{"compound": "SrZnO2", "space_group": "Pna21", "method": "PBEsol", "lowest optical phonon at the zone centre (negative if imaginary) [cm⁻¹]": 58.00}